DFT results

La₂Ru₂CPb₂ [C2/m], at 1 GPa
functional: r²SCAN
cell parameter a: 11.98 Å
length of lattice vector b: 4.365 Å
lattice constant c: 7.686 Å
volumetric mass density: 9.414 g/cc
mean nearest-neighbor separation: 2.379 Å
shortest C nearest-neighbour distance: 1.855 Å

MgLa2FeO6 [C2/m], at 4 GPa
functional: r²SCAN
remark: doubtful: the cells may be in different spin or electronic states, so their differences needn't come from the stated change
cell parameter a: 9.398 Å
length of lattice vector b: 5.359 Å
lattice constant c: 5.474 Å
volumetric mass density: 6.699 g/cc
mean nearest-neighbor separation: 1.990 Å
shortest Fe nearest-neighbour distance: 1.862 Å

Ti₃SiB [Cmcm], at 2 GPa
functional: r²SCAN
cell parameter a: 3.337 Å
length of lattice vector b: 9.985 Å
lattice constant c: 8.396 Å
volumetric mass density: 4.333 g/cc
mean nearest-neighbor separation: 2.268 Å
shortest B nearest-neighbour distance: 2.168 Å

PbZn3S3Te [R3m]
functional: r²SCAN
cell parameter a: 3.923 Å
lattice constant c: 43.68 Å
volumetric mass density: 5.367 g/cc
mean nearest-neighbor separation: 2.477 Å